InGaZnO4 in the amorphous phase, O atom (neighbours Ga at 1.89 Å (which has 4 O), Ga at 1.91 Å (4 O), Zn at 2.08 Å (4 O), Zn at 2.14 Å (4 O); 2.8 Å from the defect) at an O vacancy (charge 0; the missing O was bonded to 2 Ga and 1 Zn; nearest metals Ga at 1.3 Å, Zn at 1.9 Å, Ga at 2.5 Å, Ga at 3.1 Å and Zn at 3.4 Å), spectrum broadened by 1 eV, photon energies calibrated using the experimental ZnO peak | LAK with a full core hole on r²SCAN geometries (remark: such values missed their lab check; a learned potential made the glass) | oxygen K-edge photoabsorption onset (defined by σ reaching 0.25 Mb) 532.77 eV | centroid energy of the O K-edge absorption spectrum between 528 and 548 eV 538.67 eV | photon energy of the 1st of 2 absorption maxima at the oxygen K edge 535.3 eV | energy of the 2nd of 2 maxima in the oxygen K-edge X-ray absorption spectrum 546.6 eV